Computed values

Formula	Case	Theory	Remark	Quadrupole coupling C_Q of ¹⁷O [MHz]	Field-gradient asymmetry η
amorphous In-Ga-Zn-O (In:Ga:Zn = 1:4:1)	O atom (bonded to 2 In and 2 Ga; 3.71 Å from the defect) at interstitial H (charge -1; as H on metal; nearest metals In at 1.8 Å, In at 3.0 Å, Ga at 3.1 Å, Ga at 3.2 Å and Ga at 3.2 Å)	DFT (r2SCAN)	such values missed their lab check; a learned potential made the glass; usually not the lowest form at this charge; includes a lasting rearrangement of the glass	3.16	0.27